DFT results

compound; system; functional; shortest bond from adsorbate H to surface Al [Å]
atomic H adsorbed on chlorinated α-Al2O3(0001), with 5.1 terminal Cl and 5.1 bridging OH per nm²; coverage 0.73 per nm²; r2SCAN+rVV10; 2.22